DFT results

Q: What does HISS give for an Os(Zr) center in monoclinic zirconia in P2₁/c (net spin 3 μB at charge +1 and 2 μB at charge 0) (remark: such values missed their lab check)?
A: The vertical emission energy if radiative (electron capture at charge +1) is 2.05 eV and the vertical photoionization energy (electron release from charge 0) is 3.91 eV.

Q: What does DFT (r2SCAN) give for a Ga atom (bonded to 4 O; 3.79 Å from the defect) at an O vacancy holding two H (charge 0; as two H on metals; the missing O was bonded to 3 In; nearest metals In at 2.1 Å, In at 2.1 Å, In at 2.1 Å, Ga at 3.2 Å and Zn at 3.7 Å) in In-Ga-Zn oxide (amorphous, 1:2:1 metal atomic ratio) (remark: such values missed their lab check; a learned potential made the glass; the sign means little, as η is near 1)?
A: The quadrupole coupling C_Q of ⁷¹Ga is 18.2 MHz and the field-gradient asymmetry η is 0.90.

Task: estimate the transition-state theory on rev-vdW-DF2//r²SCAN+rVV10 result for the reaction N-H* + SiMe3(NHSiMe3) → N-SiMe3* + SiMe3(NH2) (SiMe3(NHSiMe3) = hexamethyldisilazane) on amorphous Si3N4 with 4.3 NH2 and 4.3 NH per nm² (1.16 nm² cell, gas at 10 Pa) (remark: this method missed its lab check on sticking probabilities; its edge-sharing tetrahedra may be unusually reactive; one patch of a glass that a learned potential made; the slab has a lower form).
Answer: Arrhenius activation energy of the reaction from the adsorbed state (250 °C) 1.56 eV, log10 of the rate constant of the reaction from the adsorbed state in s⁻¹ (250 °C) -2.9, log10 of the reverse rate constant in s⁻¹ (250 °C) -4.8 and log10 of the reaction probability per collision (250 °C) -15.1

Task: estimate the transition-state theory on r²SCAN-D4//PBE0-D3(BJ) result for the gas-phase reaction BH2Br → BH + HBr (remark: not checked against measurements; the saddle lies below the separated products; the program warned about an electronic state).
Answer: log10 of the high-pressure rate constant in s⁻¹ (200 °C) -33.3, log10 of the high-pressure rate constant in s⁻¹ (300 °C) -24.7 and log10 of the high-pressure rate constant in s⁻¹ (400 °C) -18.8